Calculations on dissolved Ca in RuAl (Pm-3m) (rich limits set by the pure elements or spontaneous vacancies, ignoring other compounds) with r2SCAN (remark: this method missed its lab check; this route is in doubt) yield an equilibrium activation energy for diffusion by the Ru vacancy mechanism, relative to its most stable site (Ru-rich limit) of 3.68 eV, an equilibrium activation energy Q for diffusion via Al vacancies in the Ru-rich limit, measured from its lowest-energy site of 5.44 eV, an equilibrium activation energy Q for diffusion via Ru vacancies in the Al-rich limit, measured from its lowest-energy site of 2.20 eV and an equilibrium activation energy for diffusion by the Al vacancy mechanism, relative to its most stable site (Al-rich limit) of 9.66 eV. With RPBE on r2SCAN geometries, we obtain for Sc impurity in RuSi (Pm-3m) (rich limits set by the pure elements or spontaneous vacancies, ignoring other compounds) (remark: the same calculation in r2SCAN missed its lab check; may not be converged with the cell's size; this route is in doubt) an equilibrium activation energy for diffusion by the Ru vacancy mechanism, relative to its most stable site (Ru-rich limit) of 6.36 eV and an equilibrium activation energy Q for diffusion via Ru vacancies in the Si-rich limit, measured from its lowest-energy site of 4.95 eV. Calculations on Sn impurity in Ru2Al3 (I4/mmm) (rich limits set by the pure elements or spontaneous vacancies, ignoring other compounds) with RPBE on r2SCAN geometries (remark: the same calculation in r2SCAN missed its lab check; this route is in doubt) yield an equilibrium activation energy for diffusion by the Ru vacancy mechanism, relative to its most stable site (Ru-rich limit) of 7.74 eV, an equilibrium activation energy Q for diffusion via Al vacancies in the Ru-rich limit, measured from its lowest-energy site of 2.81 eV, an equilibrium activation energy Q for diffusion via Ru vacancies in the Al-rich limit, measured from its lowest-energy site of 3.42 eV and an equilibrium activation energy for diffusion by the Al vacancy mechanism, relative to its most stable site (Al-rich limit) of 4.10 eV. Calculations on Mn impurity in RuTi (Pm-3m) (rich limits set by the pure elements or spontaneous vacancies, ignoring other compounds) with PBEsol on r2SCAN geometries (remark: the same calculation in r2SCAN missed its lab check; this route is in doubt) yield an equilibrium activation energy for diffusion by the Ru vacancy mechanism, relative to its most stable site (Ru-rich limit) of 7.30 eV and an equilibrium activation energy Q for diffusion via Ru vacancies in the Ti-rich limit, measured from its lowest-energy site of 5.40 eV.